Simulation summary

trigonal Mo$_3$CoNi$_2$Si$_3$ (space group P3m1, #156) by MACE-MPA-0 (machine-learned potential) (remark: without LO-TO splitting) → top optical phonon 306 cm⁻¹